Calculated properties

When Ge on Si's site next to Zn on Si's site in diamond cubic Si (space group Fd-3m) (charge +1, spin 3/2, about C3v symmetry, nucleus: Si with 3 Si at 2.35 to 2.36 Å and 1 Ge at 2.39 Å, 3.95 Å from the atom with the most spin, mean of 3 alike) is calculated with DD-PBE0 on HSE06 geometries (remark: the ground state is unsure; probably depends on the cell's size; sensitive to the k-mesh; the isotropic part lacks core polarization), the isotropic ²⁹Si hyperfine coupling a is 0.25 MHz and the axial ²⁹Si hyperfine coupling b (A∥ = a + 2b) is -1.48 MHz. We ran DD-PBE0 on HSE06 geometries on interstitial N in beta-Si3N4 (space group P63/m) (charge 0, spin 1/2, about Cs symmetry, nucleus: Si with 4 N at 1.72 to 1.74 Å, 4.25 Å from the atom with the most spin, mean of 2 alike) (remark: the isotropic part lacks core polarization) and found that its isotropic ²⁹Si hyperfine coupling a is -5.98 MHz and its axial ²⁹Si hyperfine coupling b (A∥ = a + 2b) is -0.71 MHz. We ran HSE on a pair made of a vacancy on the C sublattice and a N atom occupying a C lattice site in 4H-silicon carbide (4H polytype, charge 0, spin 1/2, on the hexagonal site of C and the quasi-cubic site of C, about Cs symmetry, nucleus: Si with 3 C at 1.88 to 1.92 Å and 1 Si at 2.63 Å, with the most spin, mean of 2 alike) (remark: the isotropic part lacks core polarization) and found that its isotropic ²⁹Si hyperfine coupling a is -219 MHz and its axial ²⁹Si hyperfine coupling b (A∥ = a + 2b) is -30.1 MHz. When a pair made of a vacancy on the Si sublattice and a B atom occupying a Ge lattice site in zincblende Si0.5Ge0.5 (space group F-43m, no. 216) (an ordered alloy, charge 0, spin 1/2, about Cs symmetry, nucleus: Si with 4 Ge at 2.40 to 2.41 Å, 6.06 Å from the atom with the most spin) is calculated with DD-PBE0 on HSE06 geometries (remark: the isotropic part lacks core polarization), the isotropic ²⁹Si hyperfine coupling a is -12.8 MHz and the axial ²⁹Si hyperfine coupling b (A∥ = a + 2b) is -1.68 MHz.